{"compound": "YAlPAs", "space_group": "Cm, no. 8", "method": "r²SCAN", "theoretical bandgap [eV]": 0.43}
{"compound": "Ba₂YZrO₆", "space_group": "C2/m, no. 12", "method": "SCAN", "theoretical bandgap [eV]": 0.00}
{"compound": "NbCoCu₄", "space_group": "F4̄3m, no. 216", "system": "constrained to the NbIrCu₄ lattice", "method": "HSE", "theoretical bandgap [eV]": 0.00}
{"compound": "ZrCrIr₆", "space_group": "P4/mmm, no. 123", "system": "constrained to the TaCrIr₆ lattice", "method": "PBEsol+DMFT", "theoretical bandgap [eV]": 0.00}
{"compound": "K₂NaP", "space_group": "P6₃/mmc, no. 194", "method": "B1WC", "theoretical bandgap [eV]": 1.20}
{"compound": "La₉Co₂NiBi₃", "space_group": "P3̄m1, no. 164", "system": "uniaxial strain ε = +1.2% along [11̄00]", "method": "GGA-PBEsol", "theoretical bandgap [eV]": 0.00}
{"compound": "Au₂CuAlTe₄", "space_group": "Aem2, no. 39", "method": "GGA-PBEsol", "theoretical bandgap [eV]": 0.00}
{"compound": "Na2SiSe3", "space_group": "Cmc21", "system": "+1% biaxial strain in the (001) plane", "method": "M08-HX", "theoretical bandgap [eV]": 5.02}
{"compound": "TaNb₃N₄", "space_group": "Cm, no. 8", "method": "GGA-PBEsol", "theoretical bandgap [eV]": 0.35}
{"compound": "AgYS₂O₈", "space_group": "C2/m, no. 12", "system": "constrained to the AgInS₂O₈ lattice", "method": "HSE", "theoretical bandgap [eV]": 5.56}
{"compound": "C4H11NO2", "space_group": "P21/c", "system": "at 1.5 GPa", "method": "HSE06+D3(BJ)", "theoretical bandgap [eV]": 7.05}
{"compound": "La2AgAuO4", "space_group": "P-1", "system": "+2% uniaxial strain along [010]", "method": "HSE", "theoretical bandgap [eV]": 3.05}
{"compound": "YSc2AlN4", "space_group": "C2/m", "system": "-1% biaxial strain in the (010) plane", "method": "r²SCAN", "theoretical bandgap [eV]": 0.71}
{"compound": "SrLa2Se2F4", "space_group": "I4/mmm", "system": "on the lattice of SrLa2S2F4", "method": "HSE", "theoretical bandgap [eV]": 2.06}
{"compound": "NiPt₃Si₈", "space_group": "Pm3̄m, no. 221", "method": "SCAN+rVV10", "theoretical bandgap [eV]": 0.00}
{"compound": "YbPt₅", "space_group": "Cm, no. 8", "system": "under biaxial strain of -2% in the (001) plane", "method": "HSE", "theoretical bandgap [eV]": 0.00}
{"compound": "B4BiAsSb2", "space_group": "Amm2", "method": "evGW0@r2SCAN", "theoretical bandgap [eV]": 1.01}
{"compound": "LiO2Br", "space_group": "P42/ncm", "system": "-2.4% biaxial strain in the (001) plane", "method": "r2SCAN-L", "theoretical bandgap [eV]": 1.67}
{"compound": "Ta₂Se₅", "space_group": "Pmmn, no. 59", "system": "under biaxial strain of -3% in the (001) plane", "method": "MGGAC", "theoretical bandgap [eV]": 0.99}
{"compound": "BeCd5S6", "space_group": "P3m1", "method": "MS0", "theoretical bandgap [eV]": 1.82}
{"compound": "Al3B3N3SbP2", "space_group": "P31m", "method": "HSE", "theoretical bandgap [eV]": 1.33}
{"compound": "La2TaNbO8", "space_group": "C2", "system": "+1.6% biaxial strain in the (100) plane, other dimensions held", "method": "GW (G0W0 from HSE06)", "theoretical bandgap [eV]": 6.03}
{"compound": "Na₃VTe₄", "space_group": "I4̄3m, no. 217", "method": "PBEsol+DMFT", "theoretical bandgap [eV]": 0.00}
{"compound": "B2Sb3N4P", "space_group": "I-4m2", "method": "HSE12s", "theoretical bandgap [eV]": 0.00}
{"compound": "gallium sesquiselenide (Ga₂Se₃)", "space_group": "Pnma, no. 62", "method": "HSE", "theoretical bandgap [eV]": 2.09, "experimental value": "Ga2Se3 (β, Cc): band gap = 1.98 eV (300 K, indirect, optical absorption)"}
{"compound": "CdSn₄Se₅", "space_group": "I4/m, no. 87", "system": "under biaxial strain of +1.5% in the (001) plane", "method": "GGA-PBEsol", "theoretical bandgap [eV]": 0.00}
{"compound": "Pb₅Se₄Te", "space_group": "I4/m, no. 87", "method": "SOGGA", "remark": "doubtful: the gap is so narrow that the bands may be crossed or inverted", "theoretical bandgap [eV]": 0.14}
{"compound": "Hf₂SSeTe₂", "space_group": "Pmm2, no. 25", "system": "1.5 GPa", "method": "SCAN", "theoretical bandgap [eV]": 0.00}
{"compound": "CuScSeTe", "space_group": "R3m", "system": "-4.5% uniaxial strain along [11-20]", "method": "SCAN", "theoretical bandgap [eV]": 0.00}
{"compound": "Pd₃Au₂Ga₂", "space_group": "C2/m, no. 12", "system": "uniaxial strain ε = -1% along [001]", "method": "HSE12s", "theoretical bandgap [eV]": 0.00}
{"compound": "FeCo₅Ge₃", "space_group": "P6₃/mcm, no. 193", "method": "WC", "theoretical bandgap [eV]": 0.00}
{"compound": "87R-carborundum", "system": "uniaxial strain ε = +1.5% along [11̄00]", "method": "GGA-PBEsol", "theoretical bandgap [eV]": 1.77, "experimental value": "unstrained SiC (6H, P63mc): band gap = 3.03 eV (300 K)"}